Al [Fm-3m], Ru-N pair (Ru on Al's site and interstitial N), 108-site supercell by RPBE on rescaled r2SCAN geometries (remark: not checked against measurements; takes r2SCAN's k-mesh correction, which is too large for this functional; may not be converged with the k-mesh; only an order of magnitude, with no vibrational entropy) -> base-10 logarithm of the mass-action constant for pair formation at 100 °C (dilute solution, concentrations per host atom) 2.3, base-10 logarithm of the mass-action constant for pair formation at 400 °C (dilute solution, concentrations per host atom) 1.8
free pair of neutral tungsten atoms, lowest-energy electronic solution found by scalar-relativistic r2SCAN -> energy of the second-lowest electron configuration found relative to the lowest at r = 0.45 Å 0.14 eV, energy of the second-lowest electron configuration found relative to the lowest at r = 0.5 Å 0.27 eV, energy of the second-lowest electron configuration found relative to the lowest at r = 0.6 Å 0.14 eV, energy of the second-lowest electron configuration found relative to the lowest at r = 0.7 Å 0.09 eV, energy of the second-lowest electron configuration found relative to the lowest at r = 0.8 Å 0.22 eV, energy of the second-lowest electron configuration found relative to the lowest at r = 0.9 Å 0.18 eV
Co substituting for Al at the coincidence interface of RuAl(110) with Ti-terminated TiN(111), one solute atom per 1.64 nm², with TiN strained 1.7% and -1.2% to fit a 13:21 surface-cell match at 11.3° rotation by PBEsol (remark: not checked against measurements; an idealized interface, with no sites tried inside the TiN) -> E_seg at the most stable segregation site, relative to a substitutional site in bulk RuAl (negative if bound) -0.46 eV
gas-phase dissociation Ta(SiMe3)F4⁻ → TaF4 + SiMe3⁻ by ωB97M-V//ωB97X-D3(BJ) (remark: not checked against measurements) -> fragmentation energy at 0 K 2.90 eV
reaction MoCp(CO)2(NO)* + O* → Mo(cyclo[CCHCHCHCH])(CO)2(NO)* + OH* on Mo(321) by rev-vdW-DF2 (remark: this method puts whole depositions too far uphill) -> ΔE_r (each adsorbed species calculated separately) 0.23 eV
TaCl5* + SiH3* → TaCl4* + SiH3Cl* step on the (10-12) surface of TaSi2 with Si termination by optB88-vdW//rev-vdW-DF2 (remark: the same calculation in rev-vdW-DF2 missed its lab check; the barrier may be far too high, as the path may not begin at the reactant's lowest pose; further bonds break past the saddle) -> ΔE‡ from the separately adsorbed reactants 0.96 eV
trigonal Ta2N [P-31m], migration of the F interstitial, [001] direction, where diffusivity is lowest by PBEsol + harmonic transition-state theory on rescaled r2SCAN geometries and vibrations (remark: not checked against measurements; most of the impurity would be trapped at vacancies, so a measured diffusivity would be lower; reaching this path from the most stable site may cost more) -> base-10 logarithm of the diffusivity D (m²/s) at 100 °C -23.0, base-10 logarithm of the diffusivity D (m²/s) at 400 °C -15.5, base-10 logarithm of the diffusivity D (m²/s) at 800 °C -12.1, Arrhenius activation energy E_a of diffusion at 400 °C 1.24 eV, base-10 logarithm of the Arrhenius prefactor for diffusion in m²/s at 400 °C -6.2
reaction 3 Ir(acac)3(g) + 5 SiH4(g) → Ir3Si5(s) + 9/2 CH3CHCH2(g) + 9 CH2CO(g) + 9/2 C2H4(g) + 9/2 CO2(g) + 10 H2(g), acac: acetylacetonate by r2SCAN+rVV10//rev-vdW-DF2 (remark: this method missed its lab check, putting depositions too far uphill) -> ZPE-uncorrected reaction energy (electronic energies only) 10.97 eV, ΔG at 200 °C with each gas at 1 bar -9.20 eV, ΔG at 300 °C with each gas at 1 bar -12.95 eV, ΔG at 400 °C with each gas at 1 bar -16.69 eV
bare Ru(0001) substrate, ordered monolayer of the sulfonic acid C4H10O3S (R-SO3H → RSO3* + ½ H2, R = butyl) by optB88-vdW on rev-vdW-DF2 geometries (remark: this kind of calculation missed its lab check) -> surface coverage that minimizes the energy per molecule (out of 3.17, 3.97 and 4.54) 4.54 molecules/nm²
a free-standing (001) film of 6 cation layers cut from polar orthorhombic (Pca21) HfO2, polar axis c, with 1 × (O replaced by 2 Cl) on each face per 26 Å² cell, faces named by its polarization as cut by one-shot HSE06 on r2SCAN+rVV10 orbitals and geometries (remark: not checked against measurements) -> energy of the parent bulk crystal relative to the bulk monoclinic (P21/c) phase 71.9 meV per cation
the reaction Si3H8* + F* → SiH3SiH2SiH2* + HF* on Si-terminated PtSi(011) (axes b < a < c) by harmonic transition-state theory on rev-vdW-DF2 (remark: this method missed its lab check on barriers; only an estimate, as no saddle converged) -> log10 of the site-normalized forward rate constant in s⁻¹ at unit coverages, 200 °C -5.7, log10 of the site-normalized forward rate constant in s⁻¹ at unit coverages, 300 °C -2.5, log10 of the site-normalized forward rate constant in s⁻¹ at unit coverages, 400 °C -0.3, log₁₀(k_−1/s⁻¹), reverse step, per site with θ = 1 for each reacting adsorbate, T = 300 °C 4.3
acetylacetonate release SiIOC(CH3)(CHC(CH3)(O))* → acac* + SiI* on mixed Co/Si-terminated CoSi(100), acac: acetylacetonate by RPBE//rev-vdW-DF2 (remark: close to its periodic image, so may depend on the cell's size; the saddle has no imaginary mode on a rigid slab; the barrier may be too low, as DFT didn't follow the whole path) -> activation barrier relative to the adsorbed reactant 0.77 eV
θ-Al2O3, vacancy on the Al sublattice, charge 0, spin 3/2, on the Al site with 4 O at a mean 1.77 Å, about C2 symmetry, nucleus: Al with 4 O at 1.75 to 1.79 Å, 3.4 Å from the atom with the most spin, mean of 2 alike by r2SCAN on HSE06 geometries (remark: the ground state is unsure) -> aluminum-27 nuclear quadrupole coupling eQV_zz/h -7.25 MHz, atomic spin population (Voronoi partitioning) -0.003 electrons
(110) rs-MgO/rs-BeO SL, 4 and 2 cation planes in turn, stress-free, space group P21, pseudocubic axes a ≤ b, single domain at 0 K and fixed strain by r2SCAN+rVV10 with PBEsol's Born charges and ε∞ (remark: not checked against measurements; r2SCAN+rVV10 misses the rise in permittivity seen in real (Be,Mg)O films) -> dielectric constant κ normal to the layers, averaged over the field range ±1 MV/cm 7.90, out-of-plane polarisation induced by a field of 1 MV/cm 0.61 μC/cm², energy storage density at 1 MV/cm perpendicular to the layers 0.31 J/cm³
cubic RuAl [Pm-3m], uniaxial tension along [100] superimposed on a constant hydrostatic pressure of 4 GPa, other stress components relaxed, stress and strain relative to the hydrostatic state by r2SCAN -> transverse strain along [010] at 15% tensile strain -4.0 %, transverse strain along [010] at 16.4% tensile strain -4.4 %, transverse strain along [010] at 17.5% tensile strain -4.8 %, transverse strain along [010] at 18.1% tensile strain -5.0 %, transverse strain along [010] at 18.8% tensile strain -5.3 %, transverse strain along [010] at 20% tensile strain -5.8 %
amorphous multicomponent oxide with In, Ga and Zn cations in a mole ratio of 10:1:1, O atom (bonded to 3 In and 1 Zn; 3.29 Å from the defect) at interstitial H (charge +1; as a hydroxyl; nearest metals In at 2.6 Å, In at 2.6 Å, Ga at 2.7 Å, In at 3.1 Å and Zn at 3.2 Å) by r2SCAN (remark: not checked against measurements; a learned potential made the glass; without the cell's charged background, about 0.2 eV higher per unit of positive charge; with the core hole its sign may differ) -> ΔE_B(O 1s, initial state) with respect to the pristine-film O average 0.01 eV, initial-state ΔBE(O 1s) vs. the same atom without the defect -0.02 eV